{"compound": "4H-silicon carbide", "system": "Si(C)–O(i) pair, 4H polytype, charge +1, spin 1/2, on the quasi-cubic site of C, about C1 symmetry, nucleus: C with 4 Si at 1.86 to 1.90 Å, 3.08 Å from the atom with the most spin, mean of 2 alike", "method": "HSE06", "remark": "this charge is never the stable one", "isotropic ¹³C hyperfine coupling constant [MHz]": 12.7, "¹³C anisotropic hyperfine parameter b (A∥ = a + 2b) [MHz]": 2.76, "∫(ρ↑ − ρ↓) dV over the atom's Voronoi cell [electrons]": 0.027, "s contribution to the site's PAW-sphere spin magnetisation [electrons]": 0.002, "atomic p spin population ρp (PAW sphere) [electrons]": 0.014}
{"compound": "cubic diamond (carbon)", "system": "Zr(C) defect, charge -1, spin 1/2, about D2d symmetry, nucleus: C with 4 C at 1.54 to 1.55 Å, 4.37 Å from the atom with the most spin, mean of 8 alike", "method": "HSE06", "isotropic ¹³C hyperfine coupling constant [MHz]": 6.98, "¹³C anisotropic hyperfine parameter b (A∥ = a + 2b) [MHz]": 0.39, "∫(ρ↑ − ρ↓) dV over the atom's Voronoi cell [electrons]": 0.003, "s contribution to the site's PAW-sphere spin magnetisation [electrons]": 0.001, "atomic p spin population ρp (PAW sphere) [electrons]": 0.001}